methylated a-SiO2 (SiOCH model) with 2.8 Si-CH3 and 1.4 OH per nm², MoO2Cl2 adsorbed on a full inhibitor layer of butylphosphonic acid (bound by BuPO3H2 + OH* → PC4H10O3* + H2O; 0.7 per nm²), surface cell area 1.45 nm² by HSE06-D3(BJ)//r2SCAN+rVV10 (remark: not checked against measurements; one patch of a glass that a learned potential made; the slab may have a lower form) => E_ads of the molecule (negative = bound) -1.09 eV